1. tetragonal BaNiRuGe₂ (100) in No. 119, 8.1 Å thick layer: r2SCAN mean distance to the closest neighbouring atom 2.548 Å, film thickness measured between the outermost atomic centers 6.046 Å, minimum interatomic distance 2.250 Å
2. Ga2TaSbO8 in Cmmm, Ge substituting for Ga, 1 in 8: r2SCAN (remark: doubtful: the moment doesn't fit the electron count, so bands are partly filled on this k-mesh) total spin magnetic moment of the cell 0.554 μ_B, max. atomic spin moment m_s 0.077 μ_B
3. orthorhombic Ca₂Zn₇In in No. 21: HSE06 electronic density of states near the Fermi level (within about 0.4 eV) 0.361 states/eV per atom
4. monoclinic AuO (001) in No. 15, 10.2 Å thick layer: r2SCAN work function φ 5.93 eV
5. tetragonal YNi₄As₂ (001) in No. 136, 5.6 Å thick layer: MACE-MPA-0 (machine-learned potential) specific surface energy 1.47 J/m^2
6. tetragonal Ta₅RhPt₄ (101) in No. 123, 11.1 Å thick layer: mBEEF (remark: doubtful: it includes the strain energy of another functional's geometry) specific surface energy 2.88 J/m^2
7. monoclinic Ni₃Ge₄ (001) in No. 12, 14.0 Å thick layer: r2SCAN electronic density of states near the Fermi level (within about 0.2 eV) 0.515 states/eV per atom
8. trigonal Nb₆SnS₈ in No. 147, substitutional iodine on the sulfur site (6-fold site), site fraction 1/16: PBEsol ΔE_sub 3.52 eV
9. orthorhombic La₅Sn₃O in No. 69, substitutional fluorine on the oxygen site, site fraction 1/4: PBEsol ΔE_sub 0.51 eV
10. orthorhombic CoPt₃Ni₂ (010) in No. 65, 5.7 Å thick layer: GAM work function φ 4.97 eV
11. monoclinic La₈AgGa₂ (100) in No. 12, 18.1 Å thick layer: mBEEF (remark: doubtful: it includes the strain energy of another functional's geometry) specific surface energy 0.84 J/m^2
12. monoclinic Ag₂Cu₃In (010) in No. 8, 7.6 Å thick layer: PBEsol mean distance to the closest neighbouring atom 2.507 Å, film thickness measured between the outermost atomic centers 6.524 Å, minimum interatomic distance 2.397 Å